Calculations on bis(cyclopentadienyl)ruthenium adsorbed on amorphous SiO<sub>2</sub> with 4.1×10¹⁴ OH/cm² (surface cell area 1.45 nm²) with r2SCAN+rVV10 (remark: one patch of a glass that a learned potential made; the slab has a lower form) yield a dipole moment change per cell upon adsorption (positive end outward = positive) of 0.25 e Å, a zero-point energy (ZPE) contribution to the adsorption energy of 0.05 eV and a harmonic-limit adsorption entropy at 250 °C, 1 bar of -166 J/(mol K).